Computed values

Task: estimate the DFT (r2SCAN) result for the Li-Pt pair (Li_{i}–Pt_{Si}) in Si (silicon) (net spin 0 μB at charge +1 and 1 μB at charge 0) (remark: the spin is unsure; such values missed their lab check).
Answer: E_rel (q = +1, from the q = 0 geometry) 0.08 eV, Huang–Rhys S of the final charge state +1 after a vertical transition at the geometry of charge state 0 4.1, effective phonon frequency ħΩ for charge state +1 in the +1/0 configuration coordinate diagram 19 meV, E_rel (q = 0, from the q = +1 geometry) 0.08 eV, Huang–Rhys S of the final charge state 0 after a vertical transition at the geometry of charge state +1 4.1 and effective phonon frequency ħΩ for charge state 0 in the +1/0 configuration coordinate diagram 19 meV

Q: What does DFT (r2SCAN) give for the F-C pair (FC–CSi) in 4H-silicon carbide (space group P63mc) (on the hexagonal site of Si and the quasi-cubic site of C, net spin 1 μB at charge 0 and 0 μB at charge -1) (remark: such values missed their lab check)?
A: The E_rel (q = 0, from the q = -1 geometry) is 0.62 eV, the Huang–Rhys S of the final charge state 0 after a vertical transition at the geometry of charge state -1 is 9.6, the effective phonon frequency ħΩ for charge state 0 in the 0/-1 configuration coordinate diagram is 59 meV, the E_rel (q = -1, from the q = 0 geometry) is 0.34 eV, the Huang–Rhys S of the final charge state -1 after a vertical transition at the geometry of charge state 0 is 6.3 and the effective phonon frequency ħΩ for charge state -1 in the 0/-1 configuration coordinate diagram is 46 meV.